| Compound | Symmetry | Theory | Wavenumber of the lowest-lying optical phonon at the Brillouin zone centre (negative if imaginary) [cm-1] |
|---|---|---|---|
| Fe2INaO6 | R3 | GGA-PBEsol | 124.7 |